First-principles data

At the PBEsol ΔSCF on r2SCAN geometries level, a C-on-N substitution adjacent to an O-on-N substitution (C<sub>N</sub>–O<sub>N</sub>) in cubic BN (charge 0, atom: B with 1 C at 1.52 Å, 2 N at 1.54 Å and 1 O at 1.74 Å, 1.5 Å from the defect) (remark: such values missed their lab check, which had only other elements) shows a B 1s BE shift vs. pristine crystal of -0.41 eV.